Computed values

When a 3-layer stack of InSe in AbbA CaaC AbbA stacking (registry given bottom first, anions in caps, applied Ez = D/ε0 with z pointing up, frozen ions) is calculated with r2SCAN+rVV10 (remark: not checked against measurements), the out-of-plane electronic polarizability per unit area divided by ε_0 (slope of potential step vs. field) is 21.62 Å.
We ran LDA on parallel-stacked bilayer GaS in the AbbA BccB configuration (registry given bottom first, anions in caps, applied Ez = D/ε0 with z pointing up, frozen ions) (remark: not checked against measurements) and found that its out-of-plane electronic polarizability per unit area divided by ε_0 (slope of potential step vs. field) is 12.62 Å.
We ran rev-vdW-DF2 on untwisted double-layer MoS2 with staggered AbA BcB stacking order (registry given bottom first, anions in caps, applied Ez = D/ε0 with z pointing up, frozen ions) (remark: not checked against measurements) and found that its out-of-plane electronic polarizability per unit area divided by ε_0 (slope of potential step vs. field) is 10.43 Å.
We ran HSE06 on r2SCAN+rVV10 geometries on AbC AcB-stacked antiparallel bilayer PtS2 (registry given bottom first, anions in caps, applied Ez = D/ε0 with z pointing up, frozen ions) (remark: not checked against measurements) and found that its out-of-plane electronic polarizability per unit area divided by ε_0 (slope of potential step vs. field) is 8.93 Å.
We ran rev-vdW-DF2 on a van der Waals bilayer of WSSe in AbA BcB registry with the S sides of its two S-W-Se layers facing each other (registry given bottom first, anions in caps, applied Ez = D/ε0 with z pointing up, frozen ions) (remark: not checked against measurements) and found that its out-of-plane electronic polarizability per unit area divided by ε_0 (slope of potential step vs. field) is 10.88 Å.
We ran LDA on a 3-layer stack of BN in Ab Bc Ca stacking (sites lettered from the bottom, anions in capitals, in an applied vertical field D/ε0, positive upward, atoms held fixed) (remark: not checked against measurements) and found that its out-of-plane electronic polarizability per unit area divided by ε_0 (slope of potential step vs. field) is 6.24 Å.
When parallel-stacked 3-layer WSe2 with an AbA BcB AbA sequence (registry given bottom first, anions in caps, applied Ez = D/ε0 with z pointing up, frozen ions) is calculated with r2SCAN+rVV10 (remark: not checked against measurements), the out-of-plane electronic polarizability per unit area divided by ε_0 (slope of potential step vs. field) is 16.66 Å.
We ran r2SCAN+rVV10 on a 0°-aligned heterobilayer with a WSe2 bottom layer, a MoSe2 top layer and the stacking sequence AbA CaC (sites bottom → top, anions uppercase, strained to one lattice, vertical D-field applied and quoted as D/ε_0, + = up, ions fixed) (remark: not checked against measurements) and found that its out-of-plane electronic polarizability per unit area divided by ε_0 (slope of potential step vs. field) is 11.10 Å.